Computed values

rutile germanium dioxide (space group P42/mnm, tetragonal), Va_Ge, charge 0, spin 1, about Cs symmetry, nucleus: Ge with 6 O at 1.78 to 2.13 Å, 2.83 Å from the atom with the most spin / r²SCAN on HSE06 geometries (remark: a lower, rearranged state exists; the state is in doubt; the ground state is unsure; the sign means little, as η is near 1) / e²qQ/h of ⁷³Ge: 18.3 MHz